Simulation summary

Within HSE06+D3(BJ)//r2SCAN+rVV10, a 2-atom Mo cluster on monolayer MoTe2 (lowest form found, unreacted with the surface) (remark: the same calculation in r2SCAN+rVV10 missed its lab check; an atom lies within the surface; the cluster lies on the sheet's other side; rests on an intact structure that is metastable against reacting with the surface) is found to have an average adatom–adatom binding energy per atom of the cluster, isolated-adatom reference (positive = attractive) of -1.25 eV and an E_(N−1) + E$_1$ − E$_N$ (adsorbed clusters and isolated adatom) of -2.50 eV. An O atom (neighbours Ga at 1.88 Å (which has 4 O), Ga at 1.93 Å (5 O), Ga at 1.95 Å (5 O); 2.73 Å from the defect) at an O vacancy holding two H (charge 0; as two H on metals; the missing O was bonded to 1 In and 2 Ga; nearest metals Ga at 1.6 Å, Ga at 2.1 Å, In at 2.4 Å, Ga at 3.2 Å and Ga at 3.6 Å) in amorphous In-Ga oxide (In:Ga = 1:5) was studied in r²SCAN (remark: not checked against measurements; a learned potential made the glass; with the core hole its sign may differ), where its O 1s binding energy shift in the initial-state approximation, relative to the O mean in the pristine film equals -0.57 eV and its initial-state O 1s core-level binding energy shift relative to the same atom in the defect-free structure equals 0.10 eV. HF$_2$⁻-induced Si–H bond rupture in SiH(SiH$_3$)(OH)-H (a molecular model of silicon) in aqueous media (3 further explicit waters, etchant at 1 mol/L, associative path) was studied in ωB97M-V/SMD//B3LYP-D4 (remark: this method missed its lab check; the change with temperature is unreliable), where its maximum Gibbs energy rise from the reactants or any minimum to a later transition state at 80 °C equals 64.5 kJ/mol and its common logarithm of the transition-state theory (TST) rate per bond per second in 1 molar etchant at 80 °C equals 3.3. Within PBE0-D3(BJ)/SMD//B3LYP-D4, Nb-O bond breaking by OH⁻(aq) in Nb₂O₅ modeled as a NbO(OH)₂-ONbO(OH)₂ cluster (microsolvated by 3 additional H2O, c(etchant) = 1 mol/L, bond hydrolysis) (remark: this method missed its lab check; rough, as its top isn't a saddle; the metal has fewer neighbors than in many solids, so may react far more easily than its film; the metal may hold too few waters; ωB97M-V's barriers on metals are below measured ones; forms with a further bridge, which can be much lower, were left out) is found to have a maximum Gibbs energy rise from the reactants or any minimum to a later transition state at 25 °C of 31.4 kJ/mol and a common logarithm of the transition-state theory (TST) rate per bond per second in 1 molar etchant at 25 °C of 7.3. C on O's site with added H near the interface of amorphous Al2O3 on amorphous InGa3Zn2O8 (1.8 Å into the amorphous InGa3Zn2O8 from interface 1) was studied in r²SCAN (remark: one site in one model; one charge is only metastable; the glass itself may hold the carrier; includes a wider rearrangement of the stack; its depth differs with its charge; the same calculation in HSE06 missed its lab check), where its Fermi level above the amorphous InGa$_3$Zn$_2$O$_8$ VBM at which charge states +1 and 0 have equal formation energy equals 1.76 eV. 2H-MoTe2 (P63/mmc) with Re on 3.12% of the Mo sites (4.1×10²⁰ cm⁻³) (bulk layered crystal, periodic array of neutral dopants, at the undoped r2SCAN+rVV10 lattice, site symmetry mm2, no spin-orbit coupling) was studied in TASK on r2SCAN+rVV10 geometries (remark: not checked against measurements; another form is close in energy, and other methods may prefer it), where its net magnetisation per impurity atom equals 1 μB, its local spin moment m_Re equals 0.60 μB and its magnetic moment on the nearest neighbors of Re equals -0.06 μB. N on O's site next to a vacancy of Al in θ-Al2O3 [C2/m] (charge 0, at a 3-fold site of O, Cs symmetry) was studied in RPBE at r2SCAN's lattice, where its nitrogen–oxygen bond distance in the defect center equals 1.289 Å. Within r²SCAN, cleavage along a (0001) plane decorated with H interstitials in silicon carbide [P6$_3$mc] (4H polytype, 6.1 H per nm² or 1 per 2 primitive cells of the plane, neutral cell, cut between atomic planes 1.89 Å apart, with Si outermost on one side and C on the other) is found to have a cohesive stress at a rigid separation of 2.2 Å of 2.02 GPa. The band of the C-C stretch of CH bonded to two C and Hf (mixed with the bend of CH bonded to two C and Hf; C-C stretch of CH3 bonded to C; the higher in wavenumber of 2 such; one mode per cell) at the reacting site after the step O-H* + Hf(MeCp)2Me(OMe) → O-Hf(MeCp)Me(OMe)* + MeCpH on α-cristobalite SiO2(101) with 4.9 single silanols per nm² (1.6 nm² cell) was studied in r2SCAN+rVV10 (remark: the product may have lower forms), where its average interatomic distance in the bonds that stretch equals 1.417 Å, its axial component of the bond's Cartesian interatomic force constant equals 28.3 eV/Å² and its band composition (share of the assigned motion) equals 41 %. H$_2$* → 2 H* on CH$_3$-precovered Ru(0001) (6.9 CH$_3$/nm²) (1.02 nm² cell) was studied in optB88-vdW//rev-vdW-DF2 (remark: the same calculation in rev-vdW-DF2 missed its lab check on clean surfaces' barriers), where its forward activation barrier from the adsorbed reactant equals 0.03 eV, its transition-state energy relative to the separately adsorbed products equals 0.29 eV, its E$_a$,app (from the gas-phase reactant) equals -0.34 eV and its ΔE$_a$,app (covered − clean), with gas-phase reference states equals 0.05 eV. Within optB88-vdW//rev-vdW-DF2, the surface reaction Al(N(CH$_3$)$_2$)(acac)(ads) → Al(N(CH$_3$)$_2$)(ads) + acac(ads) on RuAl(110) with Al/Ru termination (acac: acetylacetonate) (remark: the same calculation in rev-vdW-DF2 missed its lab check; DFT didn't follow the whole path) is found to have a forward activation barrier from the adsorbed reactant of 1.18 eV. Within HSE06, a potassium-for-aluminum substitution (K$_{\mathrm{Al}}$) in w-aluminum nitride (charge +1, spin 3/2, about C3v symmetry, nucleus: Al with 4 N at 1.86 to 1.89 Å, 1.89 Å from the atom with the most spin, mean of 6 alike) (remark: a state with opposed spins is lower; the ground state is unsure; the sign means little, as η is near 1) is found to have a quadrupole coupling constant C$_Q$(²⁷Al) of 4.65 MHz and an EFG asymmetry parameter η of 0.92.